Computed values

formula  symmetry  system  theory  remark  result
non-crystalline In–Ga–Zn oxide with [In]:[Ga]:[Zn] = 5:1:6  -  O atom (bonded to 1 Ga and 3 Zn; 3.57 Å from the defect) at an O vacancy with one H 2.7 Å away (charge -1; as H on metal; the missing O was bonded to 1 In and 3 Zn; the metals nearest to the vacant site are Zn at 1.6 Å, Zn at 1.8 Å, In at 2.0 Å, Zn at 2.2 Å and Zn at 3.1 Å)  HSE06 on r2SCAN geometries  such values missed their lab check; a learned potential made the glass; it may ionize in a larger cell; metals trap two of the electrons, and in HSE06 such forms are almost never as stable as charge +1  quadrupole coupling C_Q of ¹⁷O -4.04 MHz
(0001) surface of β-Si<sub>3</sub>N<sub>4</sub> bearing 6.0 NH<sub>2</sub> and 6.0 NH per square nanometer  -  band of the antisymmetric N-H stretch of weakly hydrogen-bonded NH2 bonded to Hf and Si (the lower in wavenumber of 2 such; one mode per cell) at the reacting site after the step N-H* + N-Hf(NH2)3* → (N)2Hf(NH2)2* + NH3 (earlier: HfCl4 binds at N-H and loses Cl as HCl, then NH3 replaces the grafted group's Cl with NH2, releasing HCl (three times)), 1.5 nm² cell  rev-vdW-DF2  the product may have lower forms  mean length of the stretching bonds 1.029 Å
the aqueous cleavage of the Si-Si bond of Si(OH)3-SiH2CH3 (a cluster model of carbon-doped silicon) by F⁻  -  3 further explicit waters, etchant at 1 mol/L, associative path  LC-ωPBE-D3(BJ)/SMD//B3LYP-D4  this method missed its lab check; in ωB97M-V/SMD it lies below a neighboring minimum, so is no barrier from that side  Gibbs energy of the third transition state relative to the separated reactants (H transfer, 25 °C) 67.5 kJ/mol
clean (110) surface of tungsten  -  surface W atom (bonded to 10 W, and to Al of the adsorbate; level with the adsorbate-free surface's top heavy atom; W-W 2.65 to 3.27 Å, W-adsorbate Al 2.66 Å; one of 2 alike) beside the adsorbed product of the step AlCl3 → AlCl2* + Cl*, coverage 0.88 per nm²  r2SCAN on r2SCAN+rVV10 geometries  the product may have lower forms  Bader charge of W (ground state) -0.38 e; Bader charge of W (with the core hole, counting its charge) -0.99 e
bare monoclinic HfO2(001)  -  F atom (bonded to 2 Hf of the surface) of reacted MoF6 (split into F4Mo (on Hf and O) and 2 × F (on Hf)), coverage 0.95 per nm²  PBEsol ΔSCF on r2SCAN+rVV10 geometries  its lab check passed, but had no case like this; the surface is metastable, as it has a lower form; other products may be lower  core-level F 1s binding energy (from the vacuum level of the adsorbate-free surface, calibrated to one measured line) 690.25 eV
BN  F-43m  Ni on B's site, net spin 2 μB at charge +1 and 3 μB at charge 0  HISS  such values missed their lab check  emission width at 0 K (electron capture at charge +1) 0.52 eV
structurally distorted (100)-oriented cubic TaN with a bare surface  -  surface Ta atom (bonded to H and 5 N; 0.7 Å below the adsorbate-free surface's top heavy atom; one of 2 alike) beside intact adsorbed B2H6, coverage 0.65 per nm²  RPBE ΔSCF on r2SCAN+rVV10 geometries  its lab check passed, but had no case like this; the thin slab distorts; the surface is metastable, as it has a lower form; the slab is probably too thin, so it may be 0.4 eV off; its calibration, in a metal, may not carry over; at best metastable, as a reacted form is lower  core-level Ta 4f7/2 binding energy (from the Fermi level, calibrated to one measured line) 23.72 eV
Si  -  substitutional tellurium impurity, neutral  HSE06 hybrid DFT  rough, as its electronic state depends on the k-points; the force constants are rough  stretching force constant between Te and Si (the 4 nearest Si) 3.6 eV/Å²
dissociation of adsorbed RhO(acac) into adsorbed RhO and adsorbed acetylacetonate on the (100) surface of Rh  -  acac: acetylacetonate  harmonic transition-state theory on RPBE//rev-vdW-DF2  -  log10 of the forward rate constant in s⁻¹ (200 °C) 4.3; log10 of the forward rate constant in s⁻¹ (300 °C) 5.8; log10 of the forward rate constant in s⁻¹ (400 °C) 6.8; log10 of the backward rate constant in s⁻¹ (300 °C, per site at unit coverages) 7.1
polar orthorhombic (Pca21) Hf0.5Zr0.5O2 with Pr on 18.8% of the cation sites and compensating vacancies on 4.69% of the O sites  -  stress-free, one quasi-random Hf13Zr13Pr6O61 cell, single domain, axis 1 the long one and 3 along the polarization as counted from fluorite  r2SCAN+rVV10  not checked against measurements; the polar phase is strongly distorted  piezoelectric constant e33 -0.06 C/m²; piezoelectric constant e31 0.53 C/m²; piezoelectric constant e32 -0.39 C/m²; piezoelectric constant e15 0.28 C/m²; piezoelectric constant e24 0.71 C/m²
amorphous Ga2O3  -  Ga atom (bonded to 6 O; 3.83 Å from the defect) at an O vacancy (charge 0; the missing O was bonded to 3 Ga; nearest metals Ga at 1.4 Å, Ga at 1.5 Å, Ga at 2.8 Å, Ga at 3.2 Å and Ga at 3.3 Å)  r2SCAN meta-GGA  such values missed their lab check; a learned potential made the glass  quadrupole coupling C_Q of ⁷¹Ga -21.5 MHz; field-gradient asymmetry η 0.42
O-vacancy defect close to the HfO<sub>2</sub>-on-InP(001) interface (InP termination: In)  -  2.1 Å into the amorphous HfO2 from interface 1, the upper cation-terminated (001) face of InP against HfO2, at a site bonded to 3 Hf  HSE06 hybrid DFT  one site in one model; one charge is only metastable; includes a wider rearrangement of the stack; not converged with the cell's size; a lower structure may be missing; this method missed its lab check; includes rebonding  vertical level above valence band of InP (charge +1 to +2) 0.84 eV; relaxation energy after the vertical transition (charge +1 to +2) 3.32 eV; mass-weighted displacement ΔQ between the charge states (+2/+1) 27.3 amu^½ Å
AlN(10-10)-supported Ni_4 cluster (bare support)  -  lowest form found, unreacted with the surface  rev-vdW-DF2  the same calculation in r2SCAN+rVV10 missed its lab check  binding energy per atom against isolated adatoms (positive if bound) 0.70 eV; energy to detach one atom as an isolated adatom 0.82 eV
bare In<sub>0.5</sub>Ga<sub>0.5</sub>As(110) slab  -  etch step (*AsH)(*Cl)GaCl2 → the surface without it + GaCl3(g) (GaCl3 leaving; once the site has reacted with 3 HCl), 1.46 nm² cell  r2SCAN+rVV10  its k-points omit Γ, so the gap may be too wide; the alloy is an ordered stand-in  highest occupied level of the slab (before the step, relative to vacuum) -5.94 eV; lowest unoccupied level of the slab (before the step, relative to vacuum) -4.26 eV; highest occupied level of the slab (after the step, with any gaseous product gone, relative to vacuum) -5.13 eV; lowest unoccupied level of the slab (after the step, with any gaseous product gone, relative to vacuum) -3.48 eV
(101) surface of low cristobalite (SiO<sub>2</sub>) carrying 2.4 Me3SiO and 2.4 OH groups per nm²  -  band of the antisymmetric deformation of CH3 bonded to Si (10 modes per cell) at the reacting site after the step O-H* + SiMe3(NMe2) → O-SiMe3* + HNMe2, 1.6 nm² cell  r2SCAN+rVV10  not checked against measurements; one of several forms of this termination; the product may have lower forms  infrared intensity (per cell, field normal to the surface) 7.8 km/mol
amorphous In-Zn-O with In:Zn = 2:1  -  In atom (neighbours O at 2.01, 2.06 and 2.08 Å; nearest metal In at 2.99 Å; 2.94 Å from the defect) with the most spin in its sphere at an O vacancy holding one H (charge 0; as H on metal; the missing O was bonded to 3 In; nearest metals In at 2.1 Å, In at 2.2 Å, In at 2.8 Å, In at 2.9 Å and In at 3.5 Å)  r2SCAN meta-GGA  not checked against measurements; a learned potential made the glass; the structure isn't a minimum in HSE06; this method's Ga and In couplings were 30 to 70% too small in two measured radicals; the isotropic part lacks core polarization; this form is never the stable one in HSE06  isotropic ¹¹⁵In hyperfine coupling 1831 MHz; principal ¹¹⁵In hyperfine value (smallest in size) 1753 MHz; principal ¹¹⁵In hyperfine value (middle in size) 1757 MHz; principal ¹¹⁵In hyperfine value (largest in size) 1983 MHz
diamond (C)  -  substitutional niobium impurity, charge 0, spin 1/2, about D2d symmetry, nucleus: C with 4 C at 1.53 to 1.55 Å, 4.39 Å from the atom with the most spin, mean of 8 alike  HSE06 hybrid DFT  -  isotropic ¹³C hyperfine coupling a 2.13 MHz; axial ¹³C hyperfine coupling b (A∥ = a + 2b) 0.24 MHz; net spin on the atom (in its Voronoi cell) 0.001 electrons
tetragonal GeO<sub>2</sub>  -  ruthenium-on-germanium substitution, net spin 2 μB at charge 0 and 1 μB at charge -1  r2SCAN meta-GGA  such values missed their lab check  relaxation energy (charge 0, from the geometry of charge -1) 0.68 eV; Huang Rhys factor (charge 0, from the geometry of charge -1) 8.6; effective phonon energy (charge 0, along the 0/-1 configuration coordinate) 71 meV; relaxation energy (charge -1, from the geometry of charge 0) 0.68 eV; Huang Rhys factor (charge -1, from the geometry of charge 0) 8.5; effective phonon energy (charge -1, along the 0/-1 configuration coordinate) 71 meV
ordered AlSb<sub>0.75</sub>As<sub>0.25</sub>  P-43m  palladium-on-aluminum substitution, an ordered alloy  r2SCAN+rVV10 with HSE06 band edges  spin-orbit coupling matters here, and is left out; less sure for a partly filled d or f shell; a charge may not be stable  transition level above valence band (-1/-2) 1.40 eV; transition level below conduction band (-1/-2) 0.03 eV
hafnon (HfSiO<sub>4</sub>)  -  fluorine-on-oxygen substitution, net spin 1 μB at charge 0 and 0 μB at charge -1  HSE06 hybrid DFT  one charge is never the lowest (negative U); such energies were too low in their lab check  vertical emission energy if radiative (electron capture at charge 0) 0.59 eV; vertical photoionization energy (electron release from charge -1) 4.35 eV; vertical emission energy if radiative (hole capture at charge -1) 2.90 eV; vertical photoionization energy (hole release from charge 0) 6.65 eV
one Si atom on free-standing graphene with a divacancy rebuilt as three pentagons and three heptagons  -  -  HSE06-D3(BJ) on r2SCAN+rVV10 geometries  r2SCAN+rVV10 missed the one such barrier measured; bonds of the sheet break open; partly strain, at r2SCAN+rVV10's lattice constant  barrier to pass through the sheet from where it lands 3.54 eV; energy relative to the free atom (at the transition state for passing through) 0.14 eV; energy relative to an adatom on the pristine sheet (at the transition state for passing through) 0.68 eV
ordered In<sub>0.25</sub>Al<sub>0.75</sub>P  P-43m  iron-on-aluminum substitution, an ordered alloy  r2SCAN meta-GGA  -  unpaired electrons (charge +1) 4; unpaired electrons (charge 0) 5; unpaired electrons (charge -1) 4; local moment on the Fe atom (charge +1, in its PAW sphere) 3.26 μB; local moment on the Fe atom (charge 0, in its PAW sphere) 3.62 μB; local moment on the Fe atom (charge -1, in its PAW sphere) 3.25 μB
atomic S on the Si-terminated MnP-type RhSi(011) surface  -  axes b < a < c, 1.3 S atoms/nm², most stable site  BEEF-vdW on rescaled rev-vdW-DF2 geometries  the same calculation in rev-vdW-DF2 missed its lab check on pure metals  adsorption energy (S taken from gaseous H2S minus H2, negative if exothermic) -0.84 eV
amorphous InGaZnO4 (cooled at 270 K/ps)  -  O atom (neighbours Zn at 1.93 Å (which has 4 O), Zn at 2.09 Å (4 O), In at 2.18 Å (4 O), In at 2.23 Å (6 O); 3.15 Å from the defect) at an O vacancy (charge 0; the missing O was bonded to 2 In and 1 Ga; nearest metals In at 1.7 Å, In at 1.8 Å, Ga at 2.4 Å, Ga at 3.5 Å and In at 3.7 Å), 1 eV broadening, energy scale calibrated to ZnO's measured peak  LAK with a full core hole on r2SCAN geometries  such values missed their lab check; a learned potential made the glass; includes a lasting rearrangement of the glass  onset of the O K-edge absorption (where the cross-section reaches 0.25 Mb) 531.34 eV; centroid of the O K-edge absorption (over 528 to 548 eV) 538.28 eV; peak energy of the O K-edge absorption (1st of 4 peaks) 533.5 eV; peak energy of the O K-edge absorption (2nd of 4 peaks) 537.9 eV; peak energy of the O K-edge absorption (3rd of 4 peaks) 541.5 eV; peak energy of the O K-edge absorption (4th of 4 peaks) 545.4 eV